Simulation summary

| compound | space group | system | method | remark | substitution energy [eV] |
|---|---|---|---|---|---|
| gamma-TiAl | P4/mmm | germanium replacing aluminum, substitution level 1/16 | DFT (PBEsol) | - | -0.42 |
| CuBC₄N₄ | P-43m | fluorine replacing nitrogen, substitution level 1/16 | r2SCAN meta-GGA | doubtful: it includes the strain energy of another functional's geometry | 1.27 |
| ordered Ga₀.₅Al₀.₅As₀.₅Sb₀.₅ | P3m1 | selenium replacing antimony (next to 4 Ga), substitution level 1/9 | r2SCAN meta-GGA | doubtful | 0.04 |
| Y₂Pt₃Cu | P6₃/mmc | lanthanum replacing yttrium, substitution level 1/12 | r2SCAN meta-GGA | - | 0.39 |
| RuRhZnSn | F-43m | aluminum replacing zinc, substitution level 1/8 | r2SCAN+D3(BJ) | doubtful: it includes the strain energy of another functional's geometry | -1.23 |
| Pb₄Sn₃S₆Se | Cm | cadmium replacing lead (site 1 of 4), substitution level 1/12 | r2SCAN+rVV10 | - | 0.01 |
| ZnSnSb₂ | I-42d | cadmium replacing zinc, substitution level 1/8 | DFT (PBEsol) | - | 0.15 |
| In₃Se₄ | R-3m | palladium replacing indium (3-fold site), substitution level 1/12 | rVV10 | doubtful | 0.84 |
| ordered In₀.₆Ga₀.₄P₀.₈As₀.₂ | Cm | mercury replacing gallium (site 2 of 2), substitution level 1/6 | HSE06 hybrid DFT | doubtful: it includes the strain energy of another functional's geometry | 2.08 |
| Cr3Si-type Ti₃Pt | - | nickel replacing platinum, substitution level 1/8 | HSE06 hybrid DFT | - | 2.39 |
| Co2PtCu5 | Cmmm | Zn substituting for Co (next to 2 Co and 10 Cu), 1 in 8 | r2SCAN meta-GGA | doubtful | -0.86 |
| YRh₂Pt | C2/m | aluminum replacing platinum (site 1 of 2), substitution level 1/9 | HSE06 hybrid DFT | - | -0.19 |
| B20 FeSi | - | vanadium replacing iron, substitution level 1/16 | SevenNet-0 (machine-learned potential) | - | 0.26 |
| Ru₃Rh | P6₃/mmc | manganese replacing ruthenium, substitution level 1/18 | DFT (PBEsol) | - | -0.15 |
| cubic K₃Bi | - | antimony replacing bismuth, substitution level 1/8 | r2SCAN+D4 | - | -0.16 |
| Ag2TlAlS4 | I-4 | Zn substituting for Ag (site 1 of 2), 1 in 8 | MACE-MPA-0 (machine-learned potential) | - | -1.02 |
| Y₄AlS₃ | Cmmm | oxygen replacing sulfur (site 2 of 2), substitution level 1/12 | DFT (PBEsol) | - | -0.58 |
| 4Hb-TaS₂ | - | cadmium replacing tantalum (site 2 of 2), substitution level 1/12 | PET-OMat-S (machine-learned potential) | doubtful: it includes the strain energy of another functional's geometry | 3.42 |
| Ta₂NbSi₂ | P4/mbm | manganese replacing niobium, substitution level 1/6 | r2SCAN meta-GGA | - | 0.46 |
| Ga₄NPAs₂ | Amm2 | tellurium replacing arsenic, substitution level 1/8 | r2SCAN meta-GGA | - | 0.42 |
| In₂GaAsSb₂ | I-4m2 | lead replacing indium, substitution level 1/10 | DFT (PBEsol) | doubtful | 0.79 |
| NbIn | I4/mmm | lead replacing indium, substitution level 1/12 | r2SCAN+SOC | doubtful: it includes the strain energy of another functional's geometry | 0.40 |
| Ti₂As | Pnma | gallium replacing arsenic, substitution level 1/8 | r2SCAN-L | - | 1.68 |
| Sr₃MgP | Pm-3m | selenium replacing phosphorus, substitution level 1/8 | HSE06 hybrid DFT | doubtful | -1.28 |